* rutile TiO2 (space group P42/mnm), Co on Ti's site, charge +2, spin 3/2, about Cs symmetry, nucleus: Ti with 6 O at 1.82 to 2.17 Å, 2.17 Å from the atom with the most spin: HSE06 (remark: hardly checked against measurements for such a metal; a lower, rearranged state exists) smallest-magnitude principal value of the ⁴⁷Ti hyperfine tensor 1.80 MHz, principal titanium-47 hyperfine parameter of intermediate magnitude 1.98 MHz, principal titanium-47 hyperfine parameter of greatest magnitude 2.02 MHz, core-polarization contribution to the ⁴⁷Ti isotropic hyperfine coupling -0.47 MHz